optB88-vdW//rev-vdW-DF2 run on the reaction Ru(Me-amd)2(CO)2(g) + 5 CH3CH(CH3)OH(g) → Ru(s) + 5 CH3C(CH3)O(g) + 2 CH2CO(g) + 2 N2(g) + 6 CH4(g), Me-amd: N,N'-dimethylacetamidinate (remark: this method missed its lab check, putting depositions too far uphill) finished: ΔE_el for the reaction = 1.43 eV, thermodynamic driving force as ΔG of reaction at 200 °C, each gas at 1 bar = -6.11 eV, thermodynamic driving force as ΔG of reaction at 300 °C, each gas at 1 bar = -7.46 eV, thermodynamic driving force as ΔG of reaction at 400 °C, each gas at 1 bar = -8.81 eV
optB88-vdW//rev-vdW-DF2 run on reaction Rh(MeCp)(chd)(g) + 24 H2O(g) → Rh(s) + 12 CO2(g) + 63/2 H2(g), chd: 1,3-cyclohexadiene (remark: this method missed its lab check, putting depositions too far uphill) finished: ΔE_el for the reaction = 9.36 eV, thermodynamic driving force as ΔG of reaction at 200 °C, each gas at 1 bar = -5.57 eV, thermodynamic driving force as ΔG of reaction at 300 °C, each gas at 1 bar = -7.53 eV, thermodynamic driving force as ΔG of reaction at 400 °C, each gas at 1 bar = -9.58 eV